According to transition-state theory with Eckart tunneling on ωB97M-V//ωB97X-D3(BJ), the gas-phase oxidative addition RhCl(PF3)2 + N2H4 → Rh(NH2)2Cl(PF3)2 (remark: this method missed its lab check on rates; spin-contaminated; needs a change of spin, so may be far slower; may be far slower at low pressure; the pair may be trapped as a complex) has a common logarithm of the limiting high-pressure second-order rate constant in cm³/(molecule·s) at 100 °C via the singlet pathway of -24.1, a common logarithm of the limiting high-pressure second-order rate constant in cm³/(molecule·s) at 200 °C via the singlet pathway of -22.1, a common logarithm of the limiting high-pressure second-order rate constant in cm³/(molecule·s) at 300 °C via the singlet pathway of -20.8 and a common logarithm of the limiting high-pressure second-order rate constant in cm³/(molecule·s) at 400 °C via the singlet pathway of -19.8. At the r2SCAN level, Ni-substituting Si at the [001] symmetric tilt Σ5 (210) grain boundary in CsCl-type NiAl (area per solute atom of 0.73 nm²) (remark: not checked against measurements; the host has moments that may be an artifact) shows a Rice-Wang change in cleavage work per impurity atom (negative when embrittling), impurity at its minimum-energy site on either cleaved surface of -1.07 eV, a change in the Griffith work of interfacial separation due to the solute (most stable site on either fracture surface) of -0.23 J/m2 and an energy to transfer the solute from a substitutional site in bulk NiAl to its most stable site on either fracture surface of -2.44 eV. At the r2SCAN+rVV10 level, brookite TiO2 with 5 Ge for Ti in 8 formula units (one quasi-random cell, stress-free, space group P1) (remark: not checked against measurements; the brookite cell's phonons weren't tested) shows a smallest unit cell dimension of 5.060 Å, a middle lattice parameter of 5.328 Å, a largest of the lattice constants a, b and c of 8.935 Å, a formula unit volume Vfu of 30.11 Å³ and a maximum ionic displacement relative to the ideal sites of 0.10 Å. According to r2SCAN+rVV10, the reaction La* + 3 F* + CH3CN(g) → La vacancy + LaF3(CH3CN)(g) at a top La atom (originally bonded to 9 F) on LaF3(0001) facet (surface unit cell of 1.33 nm²) (remark: not checked against measurements) has a ΔE_overall per atom removed of 5.41 eV. At the RPBE//rev-vdW-DF2 level, surface-bound CH2CHC on silicon-terminated C54-TiSi2(111) (remark: the same calculation in rev-vdW-DF2 missed its lab check) shows a reaction energy of formation from gaseous CH4 and gaseous H2 of 4.34 eV. At the r2SCAN level, wurtzite-type ZnO with magnesium substituted on 16.7% of the cation sites ((0001) film, -1% biaxial strain, one Zn40Mg8O48 SQS) (remark: not checked against measurements) shows a piezoelectrically stiffened longitudinal sound velocity along the c axis of 6.86 km s⁻¹. At the ωB97M-V/SMD//B3LYP-D4 level, the aqueous cleavage of the B-O bond of [BF(OH)2-OH]⁻ by HF (3 further explicit waters, etchant at 1 mol/L, dissociative path) (remark: this method missed its lab check; the change with temperature is unreliable) shows an effective activation Gibbs energy at 80 °C (maximum rise above the lowest preceding minimum, reactants included) of 36.7 kJ/mol and a log10 k (Eyring, per bond, k in s⁻¹, 80 °C, 1 M etchant) of 7.4. At the LC-ωPBE-D3(BJ)/SMD//B3LYP-D4 level, the aqueous reaction with reactants HF and Si(NH2)2(SiH3)(NHSiH3) and products SiH3(NH2) and SiF(NH2)2(SiH3) (solutes in molecular (undissociated) form, 1 M in pure water, implicit solvation only) (remark: checked against only a few measurements; the continuum hydrates HF too weakly) shows a free energy of reaction ΔGr (T = 25 °C) of -77.0 kJ/mol. According to r2SCAN on HSE06 geometries, a zinc monovacancy in ZnO (zinc oxide) (charge -1, spin 1/2, about Cs symmetry, nucleus: Zn with 4 O at 1.89 to 2.02 Å, 5.18 Å from the atom with the most spin, mean of 2 alike) (remark: the isotropic part lacks core polarization) has a ⁶⁷Zn Fermi contact parameter a of -4.16 MHz and a ⁶⁷Zn anisotropic hyperfine constant b (A∥ = a + 2b) of 0.82 MHz. At the harmonic transition-state theory on RPBE//rev-vdW-DF2 level, the reaction Al(C2H5)(EtCp)* → Al(EtCp)* + C2H5* on Al-terminated RuAl(100) shows a log10 k_fwd (s⁻¹) at 200 °C of 11.2, a log10 k_fwd (s⁻¹) at 300 °C of 11.7, a log10 k_fwd (s⁻¹) at 400 °C of 12.1 and a base-10 logarithm of the per-site reverse rate constant in s⁻¹ at 300 °C and unit coverages of 10.9. According to LDA, the polar Pca2₁ phase of ZrO2 with 3.12 cat.% Ca and compensating vacancies on 1.56% of O sites ((111) film, -1% biaxial strain, one Zr31CaO63 SQS) (remark: not checked against measurements) has a tr(ε^S)/3 (static, relative) of 24.3, a static relative permittivity εr along the film normal at constant strain of 25.2, an average high-frequency dielectric constant ε∞ of 5.42, a long-axis (a) static dielectric constant, strain-clamped of 20.6, a strain-clamped static dielectric constant εbb of 25.4 and an ε33^S (static, polar axis c) of 26.8. According to HSE06+rVV10 on r2SCAN+rVV10 geometries, a single Mo adatom on suspended graphene with a Stone–Wales (55-77) defect (remark: the same calculation in r2SCAN+rVV10 missed its lab check) has a binding strength at the deepest site, measured from the isolated atom (positive if bound) of 1.31 eV, a transition-state energy for penetration relative to the free atom of 1.88 eV, an energy of the most strongly bound site measured from the adatom state on the pristine sheet of -1.04 eV and a relative energy of the pass-through transition state (zero: adatom on pristine sheet) of 2.14 eV.